DFT results

r2SCAN+rVV10 run on ordered In0.5Al0.5S (I4/mcm) finished: formation enthalpy = -0.9 eV per atom
hybrid DFT (HSE06) run on SrLaGaSnO6 (Pc) finished: formation enthalpy = -2.5 eV per atom